First-principles data

3C-gallium phosphide, tantalum replacing gallium, total spin moment of 1 μB in the +1 charge state and 2 μB in the 0 charge state
functional: DFT-r2SCAN
remark: such values missed their lab check
relaxation energy in charge state +1, from the equilibrium geometry of charge state 0: 0.10 eV
S$_{HR}$ in charge state +1, from the geometry of charge state 0: 3.8
energy of the effective phonon mode at charge +1, 1D configuration coordinate for the +1/0 transition: 23 meV
relaxation energy in charge state 0, from the equilibrium geometry of charge state +1: 0.10 eV
S$_{HR}$ in charge state 0, from the geometry of charge state +1: 3.8
energy of the effective phonon mode at charge 0, 1D configuration coordinate for the +1/0 transition: 24 meV

alpha-cristobalite SiO$_2$ (101) surface carrying 4.9 × 10¹⁴ single silanols/cm², band of the O-H stretch of hydrogen-bonded OH bonded to Ru and Si (one mode per cell) at the reacting site after the step O-Ru(C5H5)(CO)2* + H2O → O-Ru(OH)(CO)2* + CpH (earlier: RuCpEt(CO)2 binds at O-H and loses Et as C2H6), A$_{cell}$ = 1.6 nm²
functional: DFT-PBEsol
remark: such values missed their lab check in r2SCAN+rVV10; the product may have lower forms
ω$_{harm}$: 3343 cm⁻¹